DFT results

| crystal | symmetry | theory | remark | result |
|---|---|---|---|---|
| Hf2S3Se | Cm | vdW-DF-C09 | doubtful: it relaxed to a cell whose proportions differ from the given one's by over 8% | average volume per atom 21.9 Å3/atom |
| ordered Sn₀.₂₅Ge₀.₇₅ | I4̄2d, no. 122 | GFN1-xTB (tight binding) | - | average volume per atom 26.0 Å3/atom |
| In₂LiSc | P4/mmm, no. 123 | MACE-MPA-0 (machine-learned potential) | doubtful: it relaxed to a cell whose proportions differ from the given one's by over 8% | lowest zone-center optical phonon frequency (negative if imaginary) 43.45 cm^-1 |
| Ag5Ni3 | Amm2 | r²SCAN | - | average volume per atom 14.8 Å3/atom |